With r2SCAN, we obtain for interstitial N in beta-Si3N4 (P63/m) (charge +1, on the N site with 3 Si at 1.73 Å, atom: N with 1 N at 1.24 Å and 2 Si at 1.75 to 1.87 Å, bonded to the defect's own N) a net Bader charge on N in the ground state of -0.93 e. Calculations on Al(C2H5)(hfac) adsorbed on Al-terminated θ-CuAl2(001) (hfac: hexafluoroacetylacetonate) with r2SCAN+rVV10//rev-vdW-DF2 (remark: the same calculation in rev-vdW-DF2 missed its lab check) yield a formation energy relative to Al(s), CH4(g), H2O(g), HF(g) and H2(g) of 7.69 eV. Calculations on an extra Sb atom in fluorosilicate glass (SiOF) with 7% F (charge +1, mean over cells' lowest sites) with r2SCAN (remark: this method missed its lab check; the glass is a bond-switching model) yield a NN distance around Sb of 2.32 angstrom. With r2SCAN, we obtain for the (11-24)[1-100] symmetric tilt grain boundary in AlB2-type TiB2 (remark: a lower structure may exist) a radius of the largest interstitial hole, to the nearest nucleus of 1.98 angstrom. Calculations on a T-phase (P42/nmc) HfO2 (100) film with 8 layers of metal ions and vacuum on both sides (indexed on a 3.6 × 3.6 × 5.2 Å cell, with 4 H2O taken up on each face per 37 Å² cell) with r2SCAN+rVV10 (remark: not checked against measurements; it may have no barrier to the lower form; some molecules are loosely bound and turn easily; sensitive to the arrangement of H; only metastable) yield an average bond length in cation layer 7 from the surface with the higher vacuum level of 2.156 angstrom and an average bond length in cation layer 8 from the surface with the higher vacuum level of 2.109 angstrom. With rev-vdW-DF2, we obtain for a 2-atom Ni cluster on monolayer WSe2 (lowest form found, unreacted with the surface) (remark: the same calculation in r2SCAN+rVV10 missed its lab check; an atom lies within the surface; the flat form isn't level) an energy gain per atom on clustering of isolated adatoms (positive if clustering is favorable) of 0.00 eV, a ΔE for detaching one adatom to infinite separation on the surface of 0.01 eV and an energy per atom above the bulk-metal reference of 2.08 eV. With rev-vdW-DF2, we obtain for Ir(cyclo[C(CHCH3)CHCHCHCH])(CO)2* on the Ir(111) surface (remark: this method missed its lab check) an energy of formation from Ir(s), CH4(g), H2O(g) and H2(g) of 7.62 eV. Calculations on a C atom (in C9H24HfN3O3; bonded to 2 H, N and C; one of 2 alike) of the adsorbed product of the step O-Hf(NEtMe)3* + O3 → O-Hf(NEtMe)2(NMeCHMe-OOOH)* (earlier: Hf(NEtMe)4 binds at O-H and loses NEtMe as HNEtMe) on α-cristobalite SiO2(101) surface with 4.9 single silanol groups per nm² (coverage 0.61 per nm²) with PBEsol ΔSCF on r2SCAN+rVV10 geometries (remark: not checked against measurements; the product may have lower forms) yield a C 1s core-level shift with respect to C bound to 2 H, N and C in gaseous TEMAH of -0.09 eV. Calculations on one impact of a neutral 15 eV Ar atom on two-dimensional MoS2 monolayer (incident along the normal, on a line that passes 1.44 Å from S at the top and 1.89 Å from S at the top, slab at 0 K) with RPBE molecular dynamics (remark: not checked against measurements; one trajectory, not a mean) yield a kinetic energy of the scattered Ar of 6.00 eV and a fraction of incident energy retained by the reflected Ar of 40.0 %. Calculations on interstitial C at the Si core of the basal 90° Shockley partial in SiC (P63mc) (4H polytype, Burgers vector 1/3⟨1-100⟩, line along ⟨11-20⟩, glide plane (0001), core structure: glide set, with the double-period reconstruction, one defect per 12.3 Å of line) with r2SCAN yield a bulk defect relaxation volume (q = 0) of 13.3 Å3. Calculations on an O vacancy with added Cl near the interface of orthorhombic Hf0.5Zr0.5O2(100) on amorphous SiO2 (0.3 Å into the orthorhombic Hf0.5Zr0.5O2 from interface 1) with HSE06 (remark: one site in one model; includes a wider rearrangement of the stack; this method missed its lab check) yield an Et − EV (+3/+1, o-Hf0.5Zr0.5O2) of 0.88 eV and an Et − EV (+1/-1, o-Hf0.5Zr0.5O2) of 4.55 eV. Calculations on gaseous Hf(tBu)Cl3 (name: (tert-butyl)trichlorohafnium) with ωB97X-D3(BJ) yield a zero-point energy of 3.373 eV. Calculations on an O atom (bonded to 3 In and 1 Zn; 3.78 Å from the defect) at interstitial H (charge +1; as a hydroxyl; nearest metals Ga at 2.4 Å, In at 2.5 Å, Zn at 2.6 Å, In at 2.6 Å and Zn at 3.0 Å) in amorphous In-Ga-Zn oxide (In:Ga:Zn = 2:1:1) with r2SCAN (remark: not checked against measurements; a learned potential made the glass; without the cell's charged background, about 0.2 eV higher per unit of positive charge; with the core hole its sign may differ) yield an initial-state oxygen 1s core-electron binding energy minus its mean value in the film without defects of 0.00 eV and an O 1s binding energy shift without final-state effects, relative to the same atom in the absence of the defect of -0.24 eV. With r2SCAN, we obtain for a free-standing [111] NW (diameter 0.75 nm) of elemental tantalum (Im-3m) (7 atoms per repeat) (remark: this method missed its lab check on elements' work functions; magnetic here, unlike the bulk, perhaps spuriously) a WF of 3.78 eV. Calculations on an O atom (bonded to 1 In and 2 Ga; 3.66 Å from the defect) at interstitial H (charge -1; as a hydroxyl; nearest metals Ga at 2.4 Å, Zn at 2.4 Å, Ga at 2.6 Å, In at 2.8 Å and Zn at 2.9 Å) in amorphous In-Ga-Zn oxide (In:Ga:Zn = 2:2:1) with r2SCAN (remark: not checked against measurements; a learned potential made the glass; it may ionize in a larger cell; metals trap two of the electrons, and in HSE06 such forms are almost never as stable as charge +1; without the cell's charged background, about 0.2 eV higher per unit of positive charge; with the core hole its sign may differ) yield an initial-state oxygen 1s core-electron binding energy minus its mean value in the film without defects of 0.04 eV and an O 1s binding energy shift without final-state effects, relative to the same atom in the absence of the defect of -0.12 eV. Calculations on polar orthorhombic (Pca21) Hf0.5Zr0.5O2 with Al on 6.25% of the cation sites, Y on 6.25% of the cation sites and compensating vacancies on 3.12% of the O sites (stress-free, one quasi-random Hf14Zr14Al2Y2O62 cell) with r2SCAN+rVV10 yield a CN_eff(Al) of 5.1, an average first-shell bond length of Al of 1.914 angstrom, a CN_eff(Hf) of 6.5, an average first-shell bond length of Hf of 2.123 angstrom, a CN_eff(Zr) of 6.4 and an average first-shell bond length of Zr of 2.132 angstrom. Calculations on the gas-phase dissociation BMe(OEt) → B(OEt) + CH3 with B2GP-PLYP-D3(BJ)//ωB97X-D3(BJ) (remark: not checked against measurements) yield a D_0 of 2.39 eV. With r2SCAN with HSE06 band edges, we obtain for N at an interstitial site in α-aluminium trifluoride (R-3c) (remark: a lower state may be missing; the guest may have taken a host atom's site; an unsure finite-size correction; the host's gap may be too narrow) a transition level (1-/3-) above Ev of 8.68 eV and a transition level (1-/3-) below Ec of 1.83 eV. Calculations on the aqueous cleavage of the Si-O bond of SiF3-OAs(OH)2 (a cluster model of arsenic-doped oxide) by water (helped by H3PO4) (3 further explicit waters, etchant at 1 mol/L, associative path) with r2SCAN-D4/SMD//B3LYP-D4 (remark: this method missed its lab check) yield a ΔGRC relative to isolated reactants (T = 25 °C) of 15.2 kJ mol⁻¹, a Gibbs energy of activation Δ‡G for TS1 measured from the isolated reactants (formation of the Si-O bond, 25 °C) of 21.3 kJ mol⁻¹, a ΔG of the first intermediate (adduct) vs. separated reactants at 25 °C of 9.9 kJ mol⁻¹, a relative free energy of the second transition structure (H transfer) at 25 °C, with the sum of the isolated reactants set to zero of 18.9 kJ mol⁻¹, a Gibbs energy ΔG of the 2nd intermediate (addition complex) relative to the infinitely separated reactants at 25 °C of 2.8 kJ mol⁻¹ and a Gibbs energy ΔG of transition state 3 (hydrogen transfer step) with respect to infinitely separated reactants at 25 °C of 20.1 kJ mol⁻¹. With HSE06-D3(BJ)//r2SCAN+rVV10, we obtain for the etch step (*Si)3SiF + HCl(g) → (*Si)2SiClF + *SiH (HCl breaking the Si-Si back bond) on F-terminated Si(111) (one F per surface Si atom) (1.15 nm² cell) (remark: r2SCAN+rVV10 missed its lab check on barriers) an activation energy from the adsorbed state of 1.93 eV, an E(TS) − E(separated reactants) of 1.82 eV, a reverse barrier of 1.86 eV and an overall activation barrier ΔE‡ (largest uphill difference between any state and a subsequent one) of 1.93 eV. With r2SCAN+rVV10, we obtain for the reaction SiH2* → Si* + H2(g) (elimination from an adsorbed fragment; the group's H leaves with one of its own H atoms) bridging neighbouring atoms of two dimers in one row (Ge and Ge) on Ge-terminated Si(001)-(2×1), clean apart from the reaction site, with Ge as the top atomic layer (2.36 nm² cell) (remark: not checked against measurements; the reference surface relaxed to a lower form) a reaction energy to the separated products of 1.09 eV, a ΔEr to the adsorbed product state, prior to desorption of 1.08 eV and a desorption energy of the gaseous product of 0.01 eV. Calculations on the intermediate in the aqueous cleavage of the Si-O bond of Si(OH)3-OH by acid hydrolysis with H3O⁺ (3 further explicit waters, etchant at 1 mol/L, associative path; at this point: adduct) with ωB97M-V/SMD//B3LYP-D4 yield a Si-O WBO (bond to leaving group) of 0.42, a q_IAO(central Si) of 1.90 e and a q_IAO(leaving O) of -0.69 e. Calculations on an In atom (bonded to 5 O; 3.00 Å from the defect) at an O vacancy holding one H (charge -1; as H on metal; the missing O was bonded to 2 Ga and 1 Zn; nearest metals Zn at 1.5 Å, Ga at 1.7 Å, Ga at 2.1 Å, In at 3.3 Å and In at 3.8 Å) in low-density amorphous InGaZnO4 (5.24 g/cm³) with HSE06 on r2SCAN geometries (remark: such values missed their lab check, which had only other elements; a learned potential made the glass; metals trap two of the electrons, and in HSE06 such forms are almost never as stable as charge +1; the sign means little, as η is near 1) yield a ¹¹⁵In NMR quadrupolar coupling parameter C_Q of -255 MHz. With LDA, we obtain for the anatase polymorph of TiO2 ((112) film at +1% biaxial strain, space group C2/c) (remark: not checked against measurements) a strain energy referenced to the fully relaxed, stress-free cell of 4.9 meV per formula unit and an average in-plane stress (tensile positive) of 2.3 GPa. Calculations on polar orthorhombic (Pca21) Hf0.5Zr0.5O2 with Y on 18.8% of the cation sites and compensating vacancies on 4.69% of the O sites (stress-free, one quasi-random Hf13Zr13Y6O61 cell, single domain, axis 1 the long one and 3 along the polarization as counted from fluorite) with LDA (remark: not checked against measurements; the polar phase is strongly distorted; a more distorted form of the stress-free polar phase is lower) yield an e31 of 2.58 C/m2, an e32 of -0.17 C/m2, an e15 of 0.19 C/m2 and an e24 of 0.94 C/m2. With PBE0-D3(BJ) on r2SCAN+rVV10 geometries, we obtain for the reaction Ta-N + HF → Ta-F + H-N of one molecule with one Ta-N bond in Ta3N5 (amorphous) (at one 2.11 Å bond picked for a low transition state, with the attacked Ta bonded to 7 N, and the leaving N to 3 Ta at angles of 91° and 138° to the bond) (remark: the same calculation in r2SCAN+rVV10 missed its lab check on reaction energies; a learned potential made the glass; other bonds change too; the search is unsure in glasses with a metal; the molecule splits at another bond first; the attacked bond doesn't fully break) an E(product) − E(empty glass) − E(free molecule) of -0.84 eV. Calculations on the reaction MoO2Cl2(g) + 1/2 chd(g) → Mo(s) + 1/3 C6H6(g) + CO2(g) + 2 HCl(g) (chd: 1,3-cyclohexadiene) with r2SCAN+rVV10//rev-vdW-DF2 (remark: this method missed its lab check, putting depositions too far uphill) yield a ΔE_elec of reaction of 1.37 eV, a reaction free energy at 200 °C with each gas at 1 bar of 0.13 eV, a reaction free energy at 300 °C with each gas at 1 bar of -0.10 eV and a reaction free energy at 400 °C with each gas at 1 bar of -0.32 eV. With r2SCAN on r2SCAN+rVV10 geometries, we obtain for a surface Ti atom (bonded to 2 O and 3 N, and to O of the adsorbate; 1.1 Å below the adsorbate-free surface's top heavy atom; one of 3 alike) beside reacted butanal (turned into C4H9O2 (with OH from the slab, on Ti)) on O-terminated TiN(111) (1 ML of O on the sites of the next N layer, with H on one third of the O atoms) (coverage 1.08 per nm²) (remark: an idealized termination; other products may be lower) a net Bader charge of the titanium atom in the ground state of 1.94 e, a net Bader charge of the core-ionized titanium atom, core-hole charge included of 1.56 e and a CLS_max − CLS_min for Ti 2p3/2 over like atoms (initial state) of 0.13 eV. With r2SCAN+rVV10//rev-vdW-DF2, we obtain for star-C4 adsorbed on Ru/Si-terminated CsCl-type RuSi(110) (star-C4: three bare carbon atoms around a fourth) (remark: the same calculation in rev-vdW-DF2 missed its lab check) an E_f (vs. CH4(g), H2(g)) of 9.45 eV. With r2SCAN+rVV10, we obtain for the reaction Ru(tmm)(CO)3 → Ru(tmm)(CO)3* (between the inhibitors; Ru(tmm)(CO)3 = tricarbonyl(trimethylenemethane)ruthenium) at a full inhibitor layer of isopropanol (bound by iPrOH → C3H7O* + ½ H2; 3.8 per nm²) on bare Ru(0001) slab (1.57 nm² cell) (remark: not checked against measurements; the top may be a constrained point on the way into the layer) an apparent barrier (transition state vs. separated reactants) of 0.53 eV and an activation barrier from the adsorbed state of 1.03 eV. With r2SCAN-D4//ωB97X-D3(BJ), we obtain for the gas-phase dissociative electron attachment e⁻ + Hf(OH)4 → Hf(OH)3 + OH⁻ (remark: not checked against measurements) a 0 K thermochemical threshold energy of 3.89 eV. With r2SCAN, we obtain for an In atom (bonded to 6 O; 2.51 Å from the defect) at interstitial H (charge +1; as a hydroxyl; nearest metals Zn at 2.2 Å, In at 2.5 Å, In at 2.6 Å, In at 2.7 Å and In at 2.9 Å) in In-Ga-Zn oxide (amorphous, 10:1:1 metal atomic ratio) (remark: not checked against measurements; a learned potential made the glass; without the cell's charged background, about 0.2 eV higher per unit of positive charge; with the core hole its sign may differ) an initial-state indium 1s core-electron binding energy minus its mean value in the film without defects of -0.16 eV and an In 1s binding energy shift without final-state effects, relative to the same atom in the absence of the defect of 0.13 eV.